When an ordered monolayer of the alkyne C20H38 (Ge-H* + R-C≡CH → Ge-CH=CHR*, R = octadecyl) on Ge(111), with one H on each top Ge atom is calculated with BEEF-vdW on rev-vdW-DF2 geometries (remark: not checked against measurements; a small difference, which magnifies errors), the energy change per molecule added on taking the packing density from 3.61 to 4.81 per nm² (negative if energy is released) is -3.0 eV.
When an ordered monolayer of the alcohol C8H18O (R-OH → RO* + H*, R = octyl, H* on a surface anion) on bare rutile TiO2(110) is calculated with r2SCAN+rVV10 on rev-vdW-DF2 geometries (remark: not checked against measurements; sensitive to the slab's thickness; a small difference, which magnifies errors; at one density or more, protons moved, so the layer isn't quite the equation's product), the energy change per molecule added on taking the packing density from 2.61 to 3.49 per nm² (negative if energy is released) is -2.3 eV and the energy change per molecule added on taking the packing density from 3.49 to 5.23 per nm² (negative if energy is released) is -0.8 eV.
We ran rev-vdW-DF2 on an ordered monolayer of the phosphonic acid C8H19O3P (R-PO(OH)2 → RPO3H* + H*, R = octyl, H* on a surface anion) on uncoated hexagonal La₂O₃ (0001) (remark: not checked against measurements; a small difference, which magnifies errors; at one density or more, protons moved, so the layer isn't quite the equation's product; at one density or more, includes a rearrangement of the surface) and found that its energy change per molecule added on taking the packing density from 2.99 to 3.74 per nm² (negative if energy is released) is -3.9 eV and its energy change per molecule added on taking the packing density from 3.74 to 4.99 per nm² (negative if energy is released) is 0.2 eV.
We ran rev-vdW-DF2 on an ordered monolayer of the carboxylic acid C8H8O2 (R-COOH → RCOO* + H*, R = benzyl, H* on a surface anion) on clean rutile SnO₂(110) (remark: not checked against measurements; sensitive to the slab's thickness; a small difference, which magnifies errors) and found that its energy change per molecule added on taking the packing density from 2.33 to 3.11 per nm² (negative if energy is released) is -2.1 eV.
When an ordered monolayer of the amine C8H19N (R-NH2 → RNH2*, R = octyl) on bare tetragonal SrTiO3(001), TiO2-ended is calculated with rev-vdW-DF2 (remark: not checked against measurements; a small difference, which magnifies errors), the energy change per molecule added on taking the packing density from 3.30 to 4.95 per nm² (negative if energy is released) is -1.4 eV.
We ran BEEF-vdW on rev-vdW-DF2 geometries on an ordered monolayer of the phosphonic acid C12H27O3P (R-PO(OH)2 → RPO3H* + H*, R = dodecyl, H* on a surface anion) on clean (101̄0) facet of AlN (remark: not checked against measurements; a small difference, which magnifies errors; at one density or more, protons moved, so the layer isn't quite the equation's product) and found that its energy change per molecule added on taking the packing density from 2.59 to 3.24 per nm² (negative if energy is released) is -7.3 eV.
When an ordered monolayer of the phosphonic acid C18H39O3P (R-PO(OH)2 → RPO3* + H2, R = octadecyl) on bare Au(111) is calculated with r2SCAN+rVV10 on rev-vdW-DF2 geometries (remark: not checked against measurements; without the herringbone reconstruction; a small difference, which magnifies errors), the energy change per molecule added on taking the packing density from 3.43 to 3.92 per nm² (negative if energy is released) is -0.6 eV and the energy change per molecule added on taking the packing density from 3.92 to 4.58 per nm² (negative if energy is released) is -0.3 eV.
We ran r2SCAN+rVV10 on rev-vdW-DF2 geometries on an ordered monolayer of C6H6O (R-OH → RO* + H*, R = phenyl, H* on a surface anion) on bare monoclinic ZrO2(-111) (remark: not checked against measurements; a small difference, which magnifies errors) and found that its energy change per molecule added on taking the packing density from 2.25 to 4.51 per nm² (negative if energy is released) is -1.2 eV.
When an ordered monolayer of the amine C12H27N (R-NH2 → RNH2*, R = dodecyl) on clean (110) facet of NiAl is calculated with optB88-vdW on rev-vdW-DF2 geometries (remark: not checked against measurements; a small difference, which magnifies errors), the energy change per molecule added on taking the packing density from 3.46 to 4.33 per nm² (negative if energy is released) is -1.9 eV.